Calculated properties

As1 Ba1 F1 Mg1 (P4/nmm, #129); DSH; calculated Eg (direct) 2.661 eV